DFT results

* AlZnSr2 (space group Amm2): DFT-r2SCAN formation energy from the elements -0.20 eV/atom
* BaCuInF7 (space group C2/c): DFT-r2SCAN formation energy from the elements -2.96 eV/atom
* TaTiSbO6 (space group P-1): DFT-r2SCAN formation energy from the elements -2.72 eV/atom
* SbAs (space group P2_13): r2SCAN+rVV10 formation energy from the elements 0.04 eV/atom
* Pb2VO9P2 (space group P2_1/c): r2SCAN+U formation energy from the elements -2.30 eV/atom
* Ba3Sn2 (space group P43212): DFT-r2SCAN formation energy from the elements -0.80 eV/atom
* Ga2Ni3Ca (space group P6/mmm): DFT-r2SCAN formation energy from the elements -0.46 eV/atom
* Ga2Co (space group Fddd): DFT-r2SCAN formation energy from the elements -0.14 eV/atom